Q: What does r2SCAN give for Ag substituting for Mg in Mg2Pt6B (Fm-3m) (1 in 8)?
A: The substitution energy is 2.6 eV.

Task: estimate the LDA result for the (100) surface of Co2N (Pnnm) (10.6 Å film).
Answer: work function 4.8 eV